the reaction (EtCp)* + O* → cyclo[C(CHCH3)CHCHCHCH]* + OH* on Ru(0001) by optB88-vdW//rev-vdW-DF2 (remark: not checked against measurements) → reaction energy for separately adsorbed reactants and products 0.13 eV
interfacial Zn in the Cu(111)/SiO2(0001) coincidence interface (crystalline SiO2, α-quartz structure, O-terminated), A = 0.66 nm² per solute, coincidence lattice of 4:1 surface meshes, azimuthal rotation 0°, SiO2 strained by 2.8% and 2.8% by DFT (r2SCAN) (remark: not checked against measurements; an idealized interface, with no sites tried inside the SiO2) → minimum segregation energy over all sites, relative to a substitutional site in bulk Cu (negative if bound) -0.20 eV
Pb-type Ge dangling bond (•Ge≡Ge3) near the interface between Ge(001) and nitrided GeO2, 0.9 Å deep in Ge, measured from interface 1 by TASK (remark: one site in one model; shallow levels aren't counted) → stable charge state throughout the Ge band gap -1 e
gas-phase reaction WCl5(PH3) → WCl5 + PH3 by PBE0-D3(BJ) (remark: this method missed its lab check; spin-orbit coupling is treated only roughly) → enthalpy of bond dissociation at 298 K 75.2 kJ mol⁻¹, ΔS of reaction at T = 298 K and p = 1 bar 140 J/(mol K)
Se + Pb system (two neutral atoms in free space), lowest-energy electronic solution found, vs. two non-interacting atoms by scalar-relativistic Hartree-Fock (remark: not checked against measurements; lacks spin-orbit coupling, which matters here) → E_int at R = 1.8 Å 5.923 eV, E_int at R = 2 Å 0.582 eV, E_int at R = 2.2 Å -1.483 eV
monoclinic (P21/c) Hf0.5Zr0.5O2 with La on 12.5% of the cation sites, Si on 6.25% of the cation sites and compensating vacancies on 3.12% of the O sites, stress-free, one quasi-random Hf13Zr13La4Si2O62 cell by DFT (r2SCAN) (remark: not checked against measurements) → pseudocubic lattice parameter, shortest axis 5.220 Å, pseudocubic lattice parameter bpc, with apc ≤ bpc ≤ cpc 5.254 Å, longest pseudocubic lattice parameter 5.360 Å
clean Si(001)-(2×1) surface, εxx = εyy = −3.0%, reaction Sn (adatom) + Si (top layer) → Sn (top layer) + Si (adatom) (incorporation of an adatom), 2.22 nm² surface cell by RPBE//r²SCAN+rVV10 (remark: not checked against measurements) → E_incorp (negative if energetically favourable) 0.31 eV
intermediate in the aqueous cleavage of the Si-C bond of Si(OH)F2-CH2SiH3 (a cluster model of SiC or SiCO) by OH⁻, 3 further explicit waters, etchant at 1 mol/L, associative path; at this point: adduct by B3LYP-D4/C-PCM → d(Si–C) for the bond to the leaving group 1.876 Å
the reaction SiH3F* → SiH3* + F* on Co/Si-terminated CoSi(100) by harmonic transition-state theory on rev-vdW-DF2 (remark: this method missed its lab check on barriers; the saddle has no imaginary mode on a rigid slab; it probably has a faster way to split) → base-10 logarithm of the forward reaction rate constant in s⁻¹ at 200 °C 9.1, base-10 logarithm of the forward reaction rate constant in s⁻¹ at 300 °C 9.6, base-10 logarithm of the forward reaction rate constant in s⁻¹ at 400 °C 9.9, log10 of the reverse rate coefficient in s⁻¹ per surface site at 300 °C, for unit coverages of the reacting species 9.3, reactive sticking coefficient at 300 °C (log10) 0.0
H interstitial in an amorphous In-Zn mixed oxide (In:Zn = 1:5 by moles of metal), model 2 (150 atoms/cell) by DFT (r2SCAN) (remark: a learned potential made the glass; the activation energy is too high, to judge by measurements) → activation energy for long-range migration out of the deepest trap site, charge +1 1.25 eV
isolated Mo adatom on Mo(110) with 0.25 ML of Ag substituted into the surface layer by RPBE (remark: the same calculation in r2SCAN+rVV10 missed its lab check on metal adatoms; the added element's arrangement is assumed) → adatom adsorption energy, E_ads = E(slab+atom) − E(slab) − E(atom) -4.680 eV
CH3CH(CH)NC(CH3)NCH(CH2)CH3* dissociation to CH3CH(CH)NC(CH3)NCH(CH)CH3* + H* at the (0001) surface of cobalt by optB88-vdW//rev-vdW-DF2 (remark: the same calculation in rev-vdW-DF2 missed its lab check) → activation energy from the adsorbed reactant 0.52 eV
RuO4 adsorbed on hydroxylated monoclinic ZrO2(-111), with 4.5 bridging OH per nm², coverage 0.75 per nm², intact by HSE06-D3//r²SCAN+rVV10 (remark: not checked against measurements; a bond of the surface opens) → adsorption energy, defined as E(adsorbate/surface) − E(surface) − E(free adsorbate) -1.30 eV
4H-silicon carbide, F_C-N_C associate, 4H polytype, charge -1, spin 1/2, on the hexagonal site of C and the quasi-cubic site of C, about C1 symmetry, nucleus: F with 2 Si at 1.63 to 2.01 Å, part of the defect, 2.01 Å from the atom with the most spin by PBEsol on HSE06 geometries → spin density integrated over the atom's Voronoi cell 0.030 electrons
oxygen vacancy in amorphous indium–gallium–zinc oxide (In:Ga:Zn atomic ratio 1:3:6), model 8 (154 atoms/cell) by HSE06 (relaxed in HSE06) + transition-state theory with r²SCAN prefactors (remark: a learned potential made the glass; not checked against measurements) → log D (base 10, D in cm²/s) at 100 °C with EF pinned at the CBM and trapping in the 0 charge state -17.0, log D (base 10, D in cm²/s) at 200 °C with EF pinned at the CBM and trapping in the 0 charge state -13.8, log D (base 10, D in cm²/s) at 300 °C with EF pinned at the CBM and trapping in the 0 charge state -11.6, log D (base 10, D in cm²/s) at 400 °C with EF pinned at the CBM and trapping in the 0 charge state -10.1
amorphous InGaZnO_x (In/Ga/Zn molar ratio 1/2/1), O atom (bonded to 1 In, 1 Ga and 2 Zn at 1.85 to 2.18 Å), defect-free quenched configuration #4 by r²SCAN with semicore states (remark: such values missed their lab check; a learned potential made the glass) → NQCC C_Q for ¹⁷O -1.86 MHz